When Mg in place of Ga paired with O in place of N at the 180° domain wall on (10-10) in wurtzite GaN (the zigzag inversion boundary IDB*, charge 0, defect at (0.333, 0.667, 0) and (-0.333, 0.333, 0) of the non-polar parent's cell, one defect per 99 Å² of wall) is calculated with r2SCAN on r2SCAN+rVV10 geometries (remark: not checked against measurements), the binding energy of the defect to the domain wall, positive for attraction is 0.294 eV and the absolute energy difference between the two domains is 0.000 eV.
When an interstitial O at the 180° domain wall on (010) in polar orthorhombic (Pca21) Hf0.5Zr0.5O2 (with the tetragonal pattern reversed and the polar layers in register, which is locally Pbca, cations ordered in planes that alternate along c, charge -2, defect at (0.5, 0, 1) of the non-polar parent's cell, one defect per 53 Å² of wall) is calculated with r2SCAN on r2SCAN+rVV10 geometries (remark: not checked against measurements; the defect partly reverses its neighbours; the defect changes its form as the wall passes; a layer can be half reversed, so the wall's places are only nominal; the extra O can hold its layer partly reversed; uncorrected for its images' field, which can attract the wall), the binding energy of the defect to the domain wall, positive for attraction is 0.022 eV.